gaseous CdH2
functional: PBE0-D3(BJ)
d_Cd-H (central atom-ligand bond): 1.678 Å
intrinsic atomic orbital partial charge on the central cadmium: 0.99 e
net atomic charge of the central cadmium atom by Bader partitioning: 0.65 e